Calculated properties

Q: What does r2SCAN give for O7PtRb4Si2 (space group P-1, #2)?
A: The elastic tensor component C44 is 27.0 GPa, the elastic tensor component C55 is 18.2 GPa, the elastic tensor component C66 is 16.1 GPa, the elastic tensor component C14 is -3.4 GPa, the elastic tensor component C15 is 3.7 GPa and the elastic tensor component C16 is 2.0 GPa.

Q: What does r2SCAN give for MgPt2ScSr (space group I-4m2, #119)?
A: The density of states at the Fermi level is 0.40 per eV per atom.